When the reactant complex of the gas-phase abstraction Ru(CH2CHCHCH2)(PhEt) + OH → Ru(cyclo[C(CHCH3)CHCHCHCHCH])(CH2CHCHCH2) + H2O (doublet; PhEt: ethylbenzene) is calculated with ωB97X-V, the r_Ru–O (extra reactant–reactant bond) is 1.94 Å, the MBO of the extra Ru–O bond between the two reactants is 0.79, the Hirshfeld charge of the first reactant fragment is 0.29 e and the Nα − Nβ on the first reactant fragment is 0.98.
When gaseous RuOI2⁺ (doublet, cation of: diiodooxoruthenium) is calculated with ωB97X-D3(BJ), the distance between Ru and O is 1.584 Å, the distance between the central Ru atom and a coordinating I atom is 2.425 Å, the θ(I–Ru–I) is 113 deg and the ∠I–Ru–O is 124 deg.
We ran ωB97X-D3(BJ) on gaseous RuOI (name: iodooxoruthenium) (remark: a ground state's spin is unsure) and found that its distance between Ru and O is 1.664 Å, its distance between Ru and I is 2.525 Å and its ∠I–Ru–O is 120 deg.
We ran ωB97X-D3(BJ) on gaseous RuO2H2⁻ (doublet, anion of: dihydridodioxoruthenium) and found that its distance between the central Ru atom and a coordinating O atom is 1.712 Å, its distance between the central Ru atom and a coordinating H atom is 1.591 Å, its θ(H–Ru–H) is 87 deg, its ∠H–Ru–O is 109 deg and its θ(O–Ru–O) is 128 deg.
When the product complex of the gas-phase ligand exchange Ru(acac)2(CO)2 + SiH2Cl2 → Ru(acac)Cl(CO)2 + SiH2ClOC(CH3)(CHC(CH3)(O)) (singlet; acac: acetylacetonate) is calculated with ωB97X-D3(BJ), the d(Ru–O) for the bond broken by the reaction is 3.82 Å, the Ru-O MBO (bond broken on reaction) is 0.00, the d(Si–Cl) for the bond broken by the reaction is 3.34 Å, the Si-Cl MBO (bond broken on reaction) is 0.07, the Ru–Cl distance (bond formed in the reaction) is 2.38 Å and the MBO(Ru–Cl) for the bond formed during the reaction is 0.83.
We ran ωB97X-D3(BJ) on gaseous Ru(OAc)2 (name: bis(acetato)ruthenium) and found that its distance between the central Ru atom and a coordinating O atom is 2.081 Å, its narrowest O–Ru–O angle is 63 deg and its max. bond angle O-Ru-O is 180 deg.
We ran ωB97X-D3(BJ) on the gas-phase reaction Ru(EtCp)(dmpd) + C6H5OH → Ru(OC6H5)(EtCp) + Hdmpd (second reactant: a molecular model of a phenolic hydroxyl; surface modeled: an oxidised carbon mask, or a resist; Hdmpd: 2,4-dimethyl-1,3-pentadiene, dmpd: 2,4-dimethylpentadienyl) (remark: the new group bends back onto the metal, which a surface may not allow) and found that its new Ru–O bond length in the first product is 2.03 Å, its Mayer bond index for the Ru-O bond formed in the first product is 0.56 and its Hirshfeld charge of Ru in the first product is 0.33 e.
When gaseous Ru(dmae)2 (dmae: 2-dimethylaminoethoxo) is calculated with PBE0-D3(BJ) (remark: a ground state's spin is unsure), the Ru-O internuclear separation (center-ligand) is 1.970 Å, the Ru-N internuclear separation (center-ligand) is 2.128 Å, the IAO net atomic charge on the central ruthenium atom is 0.74 e and the QTAIM atomic charge q(Ru) at the central atom is 1.03 e.
We ran ωB97X-D3(BJ) on the gas-phase protolysis Ru(C2H5)Cp(CO)2 + CH3CH(CH3)OH → Ru(CH3CH(CH3)O)Cp(CO)2 + C2H6 and found that its new Ru–O bond length in the first product is 2.03 Å, its Mayer bond index for the Ru-O bond formed in the first product is 0.75, its Hirshfeld charge of Ru in the first product is 0.39 e, its r_H–C (new bond in product 2) is 1.10 Å and its Mayer bond order of the second product's new hydrogen–carbon bond is 0.98.
When the gas-phase reaction Ru(EtCp)(dmpd) + C6H5OH → Ru(OC6H5)(dmpd) + EtCpH (second reactant: a molecular model of a phenolic hydroxyl; surface modeled: an oxidised carbon mask, or a resist; EtCpH: 1-ethylcyclopentadiene, dmpd: 2,4-dimethylpentadienyl) is calculated with ωB97X-D3(BJ), the new Ru–O bond length in the first product is 1.89 Å, the Mayer bond index for the Ru-O bond formed in the first product is 0.65, the Hirshfeld charge of Ru in the first product is 0.44 e, the r_H–C (new bond in product 2) is 1.11 Å and the Mayer bond order of the second product's new hydrogen–carbon bond is 0.92.
When the transition state of the gas-phase silylation Ru(acac)2(CO)2 + SiH4 → Ru(SiH3)(acac)(CO)2 + Hacac (singlet path; Hacac: acetylacetone (enol), acac: acetylacetonate) is calculated with ωB97X-D3(BJ), the length of the breaking Ru–O bond is 2.08 Å, the Mayer bond order (MBO) of the Ru–O bond being broken is 0.48, the length of the breaking H–Si bond is 1.83 Å, the Mayer bond order (MBO) of the H–Si bond being broken is 0.23, the distance between the Ru and Si atoms of the bond being made is 2.46 Å and the Mayer bond order of the forming Ru-Si bond is 0.76.
When the gas-phase reaction Ru(cyclo[CHCHCHCHN])(EtCp) + Si(OH)(NH2)3 → Ru(cyclo[CHCHCHCHN])(OSi(NH2)3) + EtCpH (second reactant: a molecular model of a silanol on nitride; surface modeled: silicon nitride; EtCpH: 1-ethylcyclopentadiene) is calculated with ωB97X-D3(BJ) (remark: the new group bends back onto the metal, which a surface may not allow), the new Ru–O bond length in the first product is 1.99 Å, the Mayer bond index for the Ru-O bond formed in the first product is 0.62 and the Hirshfeld charge of Ru in the first product is 0.35 e.